First-principles data

LDA predicts that In4GaP5 in Cm, No. 8 (+3% biaxial strain in the (010) plane) has a lattice constant a of 13.87 angstrom, a b lattice parameter of 3.983 angstrom, a c-axis length of 10.25 angstrom, a crystal density of 4.602 g/cc, a nearest-neighbor distance averaged over all atoms of 2.482 angstrom and a shortest In–X distance (X in the first shell) of 2.533 angstrom.

PBEsol gives Ag2TaNbO6 in R-3 a hole effective mass mh* harmonically averaged over directions of 1.684 m₀.

SevenNet-0 (machine-learned potential) predicts that CaPd5 in P6/mmm, No. 191 (+0.8% biaxial strain in the (0001) plane) (remark: without LO-TO splitting) has a highest Γ-point phonon frequency of 242 cm-1.

r²SCAN predicts that KTeSeO6 in Imma has a density of states within about 0.4 eV of the Fermi energy of 0.086 states/eV per atom.